DFT results

formula	symmetry	case	theory	remark	result
amorphous multicomponent oxide with In, Ga and Zn cations in a mole ratio of 3:2:1	-	O atom (bonded to 2 In, 1 Ga and 1 Zn; 3.66 Å from the defect) at interstitial H (charge +1; as a hydroxyl; nearest metals Zn at 2.3 Å, Ga at 2.4 Å, In at 2.6 Å, Ga at 3.0 Å and In at 3.0 Å)	LAK on r2SCAN geometries	such values missed their lab check; a learned potential made the glass	oxygen-17 quadrupolar coupling C_Q -2.44 MHz
Si4O5N2 on (001)-oriented Si	-	N atom (bonded to 3 Si at 1.69 to 1.94 Å; 4.3 Å from the defect's centre; 1.8 Å into the amorphous Si4O5N2 from the interface) at a Si dangling bond (backed by three Si, a model of the Pb1 centre) with added O (charge -1; 0.2 Å into the Si from the interface) in a stack	r2SCAN ΔSCF on HSE06 geometries	atoms' shifts narrowly missed their lab check; one small model of the interface	nitrogen 1s binding energy minus its average over the interior of the amorphous Si4O5N2 lacking the defect -2.12 eV
polar orthorhombic (Pca21) HfO2 with Gd on 12.5% of the cation sites and compensating vacancies on 3.12% of the O sites	-	(001) film at 0% biaxial strain, one quasi-random Hf28Gd4O62 cell, lowest unconstrained path found for polarization reversal in 32 formula units	r2SCAN+rVV10	the saddle is unconfirmed; 4f levels left out	volume per cation site (TS) 34.01 Å3; calculated band gap (at the transition state) 4.44 eV
amorphous In-Zn oxide (In:Zn = 5:1)	-	In atom (bonded to 5 O; to 6 O without the defect; 2.21 Å from the defect) at an O vacancy (charge 0; the missing O was bonded to 2 In and 2 Zn; nearest metals In at 1.6 Å, Zn at 1.9 Å, In at 2.2 Å, Zn at 2.7 Å and In at 3.8 Å)	HSE06 on r2SCAN geometries	such values missed their lab check, which had only other elements; a learned potential made the glass; it may ionize in a larger cell; the sign means little, as η is near 1	¹¹⁵In NQCC (C_Q) 229 MHz
hexagonal AlV2C	P6_3/mmc	vacancy-assisted In migration, Al-site substitutional–vacancy pair, vacancy also on the Al site	RPBE on r2SCAN geometries	not checked against measurements	solute–vacancy binding energy (positive = attractive) 0.18 eV
dangling bond on a Ge atom back-bonded to three Ge atoms, with H added, near the interface between SiO2 and Ge(001)	-	1.0 Å on the germanium side of interface no. 2	DFT-HSE06	one site in one model; a lower structure may be missing; not checked against measurements	energy required to remove the H atom to a free neutral atom at fixed defect charge 0 3.09 eV; E_bind (isolated H atom reference, EF = E_VBM(Ge), > 0 if bound) 3.02 eV; hydrogen binding energy referenced to the free atom for a Fermi level in the middle of the germanium band gap (positive when bound) 2.69 eV; BE relative to gas-phase atomic H (EC − EF = 0 in Ge, positive = favorable binding) 2.36 eV
β-Si3N4	P63/m	C on N's site next to interstitial H, on the N site with 3 Si neighbours at a mean 1.74 Å, net spin 1 μB at charge -1 and 0 μB at charge -2, in a metastable form at charge -2	r2SCAN + one-dimensional multiphonon theory with HSE06 coupling	one charge is never the lowest (negative U); the pair isn't bound at some charges; from an extrapolated curve; other routes probably dominate; such values missed their lab check badly, and real capture can be far faster	hole capture cross-section σp at 300 K via direct multiphonon emission, defect charge q = -2 before capture 3.1e-23 cm²
α-Al2O3	-	Ga_{Al}-N_{O} pair, charge +2, spin 1/2, about C1 symmetry, nucleus: Al with 5 O at 1.84 to 1.98 Å and 1 N at 1.96 Å, 1.96 Å from the atom with the most spin	DD-PBE0 on HSE06 geometries	the isotropic part lacks core polarization	a_iso(²⁷Al) -20.7 MHz; ²⁷Al anisotropic hyperfine constant b (A∥ = a + 2b) 0.50 MHz
fluorinated monoclinic HfO2(-111), with 18.3 F per nm²	-	surface Hf atom (bonded to 3 O and 3 F, and to Cl of the adsorbate; 2.1 Å below the adsorbate-free surface's top heavy atom) beside intact adsorbed TiCl4, coverage 0.76 per nm²	PBEsol ΔSCF on r2SCAN+rVV10 geometries	its lab check passed, but had no case like this; the surface is metastable, as it has a lower form; partly dissociated, with a bond stretched by over 18%; a bond of the surface opens; less sure for a transition metal in a compound	Hf 4f7/2 relative binding energy (substrate line set to zero) 0.74 eV
a free-standing (100) film of 6 cation layers cut from polar orthorhombic (Pca21) ZrO2	-	polar axis c, 1×2 cell, bare, doped with 1 Ce for Zr per 51 Å² cell, dopants in the second cation layer	r2SCAN+rVV10	this method missed its lab check; the doped film is only metastable with the dopants in the middle	Ce dopant segregation energy referenced to the mid-film position, negative for favorable segregation -0.063 eV per Ce
pristine C54 TiSi2(001)	-	surface Ti atom (bonded to 7 Si, and to N of the adsorbate; 0.3 Å above the adsorbate-free surface's top heavy atom) beside intact adsorbed W(NtBu)2(NMe2)2, areal coverage of 0.64 per square nanometer	PBEsol ΔSCF on r2SCAN+rVV10 geometries	its lab check passed, but had no case like this; the thin slab distorts; the surface is metastable, as it has a lower form; partly dissociated, with a bond stretched by over 18%; a bond of the surface opens	Ti 2p3/2 relative binding energy (substrate line set to zero) 0.73 eV
boron diffusion along the CSL heterointerface of W(110) and N-terminated TiN(111)	-	14:13 coincidence cell, rotation angle 0.8°, TiN strained by 0.8% and -2.2%	DFT-r2SCAN	this method missed its lab check; an idealized interface	energy change on segregation from the lowest-energy site in bulk W (negative if energetically favourable) -2.08 eV